crystal & space group & functional & bulk modulus [GPa] \\
\hline
TiNbRe$_{2}$ & #225 & r²SCAN & 262 \\